{"formula": "gas-phase reaction AlH2(dmap) → AlH2(CH3N(CH2)CH3) + CH3CHO", "case": "dmap: 1-dimethylamino-2-propoxide", "xc": "r²SCAN+rVV10//PBE0-D3(BJ)", "remark": "the same calculation in ωB97M-V missed its lab check on main-group barriers; the saddle lies below the separated products", "activation enthalpy at 298 K (one step) [kJ/mol]": 234.0}
{"formula": "displacement of 2 H2O from aqueous [Ru(H2O)6]³⁺ by one C2H3O3⁻ anion to form [Ru(C2H3O3)(H2O)4]²⁺", "case": "ligand, in any protonation state: glycolate", "xc": "ωB97M-V/SMD//B3LYP-D4 with 12 explicit outer waters", "remark": "this method missed its lab check; the method's mean absolute error on like measurements is 1.8 log units", "log10 of the binding constant at 25 °C": 5.7, "standard Gibbs energy of reaction at 25 °C [kJ/mol]": -32.7}
{"formula": "hexagonal BN", "case": "H replacing N", "xc": "r²SCAN+rVV10 with HSE06 band edges", "highest stable charge [e]": 2, "lowest stable charge [e]": -1}
{"formula": "(0001)-oriented 4H-SiC whose topmost Si atoms each carry one chemisorbed H", "case": "(dimethylamino)trimethylsilane adsorbed, 0.98 nm² cell", "xc": "rev-vdW-DF2//r²SCAN+rVV10", "remark": "not checked against measurements; on the hexagonally stacked one of this polytype's two terraces", "molecular adsorption energy (negative if bound) [eV]": -0.41}
{"formula": "gaseous W(SiMe3)F5", "xc": "PBE0-D3(BJ)", "dipole moment [D]": 3.10, "HOMO energy [eV]": -7.75, "calculated HOMO-LUMO gap [eV]": 4.29, "zero-point energy [kJ/mol]": 324.3, "standard entropy at 298 K [J/(mol K)]": 516, "harmonic wavenumber of the strongest infrared band [cm-1]": 858}
{"formula": "polar orthorhombic (Pca21) Hf0.5Zr0.5O2 with Gd on 6.25% of the cation sites and compensating vacancies on 1.56% of the O sites", "case": "clamped to the polar phase's (111) plane at 0% biaxial strain, in its own lowest orientation, one quasi-random Hf15Zr15Gd2O63 cell", "xc": "DFT-PBEsol", "remark": "not checked against measurements", "shortest edge of the pseudocubic cell [Å]": 5.056, "middle edge of the pseudocubic cell [Å]": 5.094, "longest edge of the pseudocubic cell [Å]": 5.253}
{"formula": "N-transfer step from adsorbed NCCN to the Ru(0001) surface, NCCN* → CCN* + N*", "xc": "optB88-vdW//rev-vdW-DF2", "remark": "the same calculation in rev-vdW-DF2 missed its lab check", "activation barrier from the adsorbed reactant [eV]": 0.48}
{"formula": "gas-phase dissociative electron attachment e⁻ + P(OMe)2 → P(OMe) + OCH3⁻", "xc": "ωB97M-V//ωB97X-D3(BJ)", "remark": "not checked against measurements", "thermochemical threshold energy at 0 K [eV]": 2.16}
{"formula": "aqueous reaction Si(OH)2F-OH + H3PO4 (Si-O bond cleavage)", "case": "3 further explicit waters, etchant at 1 mol/L, associative path", "xc": "PBE0-D3(BJ)/SMD//B3LYP-D4", "remark": "this method missed its lab check; the change with temperature is unreliable", "log10 of the Eyring rate per bond in s⁻¹ (80 °C, 1 mol/L of etchant)": 4.9, "log10 of the Eyring rate per bond in s⁻¹ (160 °C, 1 mol/L of etchant)": 4.5}
{"formula": "[TiO(C2H5NO2)(H2O)4]2+ = [Ti(C2H5NO2)(OH)3(H2O)2]+ + H+ (aqueous)", "case": "ligand, in any protonation state: glycinate", "xc": "r²SCAN-D4/SMD//B3LYP-D4 with 12 explicit outer waters", "remark": "the same calculation in ωB97M-V/SMD missed its lab check; the method's mean absolute error on like measurements is 2.6 log units", "pKa at 25 °C": 1.1}
{"formula": "N_O defect in a-In-Ga-Zn-O with a cation ratio of In:Ga:Zn = 3:2:1", "case": "at an O site originally bonded to Ga at 1.85 Å, Ga at 1.88 Å, In at 2.20 Å", "xc": "DFT-r2SCAN", "remark": "a learned potential made the glass; not checked against measurements, and a related check on crystals missed; a single hole may be bound too weakly; one site in one model", "transition level below conduction band (+1/0) [eV]": 0.75, "transition level below conduction band (0/-1) [eV]": 0.15, "transition level above valence band (+1/0) [eV]": 0.57, "transition level above valence band (0/-1) [eV]": 1.17}
{"formula": "the aqueous cleavage of the Si-N bond of Si(NH2)3-NH2 (a cluster model of silicon nitride) by two HF", "case": "3 further explicit waters, etchant at 1 mol/L, its parts already together, an alternative to the lowest path found, associative path", "xc": "ωB97M-V/SMD//B3LYP-D4", "remark": "this method missed its lab check; ωB97M-V's Si-N barriers are far below those from measured etch rates", "Gibbs energy barrier at 25 °C (largest rise from the reactants or any minimum reached first) [kJ/mol]": 40.4}
{"formula": "non-crystalline In-Zn oxide of metal composition In:Zn = 1:3", "case": "O atom (bonded to 2 In and 2 Zn; to 1 In and 3 Zn without the defect; 2.68 Å from the defect) at an O vacancy (charge +2; the missing O was bonded to 1 In and 3 Zn; nearest metals Zn at 2.1 Å, In at 2.2 Å, Zn at 2.3 Å, Zn at 2.4 Å and In at 3.4 Å)", "xc": "HSE06 on r²SCAN geometries", "remark": "such values missed their lab check; a learned potential made the glass; includes a lasting rearrangement of the glass; the sign means little, as η is near 1", "quadrupole coupling C_Q of ¹⁷O [MHz]": 2.91}
{"formula": "the aqueous cleavage of the Al-O bond of Al(OH)F(H2O)-OAl(OH)2(H2O) (a cluster model of Al2O3) by OH⁻", "case": "3 further explicit waters, etchant at 1 mol/L, hydrolysis", "xc": "ωB97M-V/C-PCM//B3LYP-D4", "remark": "this method missed its lab check; includes the metal's uptake of water; the metal may hold too few waters; forms with a further bridge, which can be much lower, were left out", "Gibbs energy of the reactant complex relative to the separated reactants (25 °C) [kJ/mol]": -88.8, "Gibbs energy of the transition state relative to the separated reactants (Al-O breaks, 25 °C) [kJ/mol]": -59.7, "Gibbs energy of the product complex relative to the separated reactants (25 °C) [kJ/mol]": -74.0}
{"formula": "α-cristobalite SiO2(101) surface with 4.9 single silanol groups per nm²", "case": "O atom (in C5H7HfO2; bonded to H and Hf; accepting an H bond from O, donating an H bond to O; one of 2 alike) of the adsorbed product of the step O-Hf(C5H5)(NMe2)(OH)* + H2O → O-Hf(C5H5)(OH)2* + HNMe2 (earlier: HfCp(NMe2)3 binds at O-H and loses NMe2 as HNMe2, then H2O replaces the grafted group's NMe2 with OH, releasing HNMe2), coverage 0.61 per nm²", "xc": "r²SCAN on r²SCAN+rVV10 geometries", "remark": "the product may have lower forms", "Bader charge of O (ground state) [e]": -1.29, "Bader charge of O (with the core hole, counting its charge) [e]": -0.80, "adsorbate's gain of Bader electrons with the core hole (which overstates the charge transfer)": 0.15, "range of the initial-state O 1s shifts over the like atoms (highest less lowest) [eV]": 0.26}
{"formula": "H-covered Si(001)-2×1", "case": "band of the Ge-H stretch of GeH bonded to two Si (one mode per cell) at the reacting site after the step H* + H* → H2(g) (with both atoms from the first of two neighbouring top atoms that aren't dimerised (SiH-H and GeH-H); each site atom also has an outer H), 2.4 nm² cell", "xc": "r²SCAN+rVV10", "remark": "not checked against measurements; this method's intensities are noisy on Si and Ge, and weak ones by twofold or more; the product may have lower forms", "infrared intensity (per cell, field normal to the surface) [km/mol]": 25}
{"formula": "gaseous SiHF2Br", "case": "name: bromodifluorosilane", "xc": "ωB97M-V//ωB97X-D3(BJ)", "Br 4p share of the orbital emptied by vertical ionization [%]": 91, "H 1s share of the orbital emptied by vertical ionization [%]": 5, "root-mean-square radius of the orbital emptied by vertical ionization [Å]": 1.4}
{"formula": "amorphous Al2O3 with 7.2 OH/nm²", "case": "reaction C5H10F3OSi* + H* → C5H11F3OSi at a full inhibitor layer of (dimethylamino)dimethyl(3,3,3-trifluoropropyl)silane (bound by SiMe2(C2H4CF3)(NMe2) + H* → SiC5H10F3* + C2H7N; 1.8 per nm²), 1.11 nm² cell", "xc": "transition-state theory on rev-vdW-DF2//r²SCAN+rVV10", "remark": "r2SCAN+rVV10 missed its lab check on layers' densities and losses; one patch of a glass that a learned potential made; the slab has a lower form", "log10 of the net rate per site in s⁻¹, ignoring competing reactions (150 °C)": -8.6, "log10 of the net rate per site in s⁻¹, ignoring competing reactions (250 °C)": -3.3, "log10 of the net rate per site in s⁻¹, ignoring competing reactions (350 °C)": 0.3, "log10 of the net rate per site in s⁻¹, ignoring competing reactions (450 °C)": 2.9}
{"formula": "gas-phase reaction IrCp(CO)(py) → IrCp(py) + CO", "case": "py: pyridine", "xc": "a collision-limit estimate on ωB97M-V//PBE0-D3(BJ)", "remark": "not checked against measurements", "log10 of an upper bound on the high-pressure rate constant in s⁻¹ (200 °C)": 5.8, "log10 of an upper bound on the high-pressure rate constant in s⁻¹ (300 °C)": 7.8, "log10 of an upper bound on the high-pressure rate constant in s⁻¹ (400 °C)": 9.1}
{"formula": "gaseous La(acac)3", "case": "acac: acetylacetonato", "xc": "PBE0-D3(BJ)", "dipole moment [D]": 0.02, "HOMO energy [eV]": -6.42, "calculated HOMO-LUMO gap [eV]": 5.25, "zero-point energy [kJ/mol]": 881.1, "standard entropy at 298 K [J/(mol K)]": 762, "harmonic wavenumber of the strongest infrared band [cm-1]": 1648}
{"formula": "intermediate species in the vapor-phase ligand exchange of NbI5 with AlH(CH3)2 producing NbHI4 and Al(CH3)2I", "case": "singlet, with both the old and the new bonds", "xc": "PW6B95-D3(BJ)//ωB97X-D3(BJ)", "remark": "not checked against measurements", "enthalpy at 298 K relative to the separated reactants [kJ/mol]": -148.1}
{"formula": "interstitial F in amorphous In-Ga oxide (In:Ga = 3:1)", "case": "at a site where it rests at charge -1 as a fluoride ion, with F bonded to Ga at 2.02 Å, In at 2.39 Å, In at 2.44 Å, Fermi level at the conduction band minimum, against ½F2", "xc": "DD-PBE0", "remark": "a learned potential made the glass; not checked against measurements; one site in one model", "formation energy (charge -1) [eV]": -2.78}
{"formula": "reaction NiCp(NO)(g) + 3 H2(g) → Ni(s) + CpH(g) + NH3(g) + H2O(g)", "xc": "RPBE//rev-vdW-DF2", "remark": "this method missed its lab check, putting depositions too far uphill", "electronic reaction energy [eV]": -3.10, "reaction free energy with each gas at 1 bar (200 °C) [eV]": -2.21, "reaction free energy with each gas at 1 bar (300 °C) [eV]": -2.14, "reaction free energy with each gas at 1 bar (400 °C) [eV]": -2.05}
{"formula": "Nb2SnC MAX phase", "sg": "P63/mmc", "xc": "PBEsol + Boltzmann transport", "remark": "the same calculation in r2SCAN missed its lab check", "phonon-limited resistivity at 373 K (along a) [μΩ cm]": 15.7, "phonon-limited resistivity at 373 K (along c) [μΩ cm]": 33.4, "phonon-limited resistivity at 373 K (averaged over directions) [μΩ cm]": 19.1}